compound & symmetry & system & theory & remark & result \\
\hline
Rb$_2$AuCuSe$_2$ & C2/m & lattice fixed to that of Rb$_2$AuCuTe$_2$ & PBEsol & without LO-TO splitting & highest-frequency Γ mode without LO–TO splitting 305 cm^-1 \\
sodium lutetium sulfide & R$\bar{3}$m & biaxial ε$_∥$ = -3%, (0001) plane & r²SCAN & without LO-TO splitting & highest-frequency Γ mode without LO–TO splitting 306 cm^-1 \\
NaSrLaBr$_6$ & P3 & - & MS2 & doubtful: it includes the strain energy of another functional's geometry & formation energy per atom -2.16 eV/atom \\
half-Heusler ErPdSb & - & - & vdW-DF-cx+U & - & cell volume per atom 22.8 Å³ per atom \\